First-principles data

rhombohedral Ca2Cu5Au12 [R-3m] | r2SCAN meta-GGA | field gradient Vzz (Ca): 2.05 ×10²¹ V/m² | field gradient's asymmetry (Ca): 0.00 | quadrupole coupling size (Ca): 2.02 MHz | highest NQR line (Ca): 0.433 MHz
TiSnS3 [Pnma] | r2SCAN+rVV10 shifted to the HSE06 gap | computed onset above band gap: 0.21 eV | onset of direct absorption at 10 per μm: 1.73 eV | direct absorption at 589 nm: 40 per μm | efficiency of an ideal solar cell 0.5 μm thick by direct absorption: 23.3 %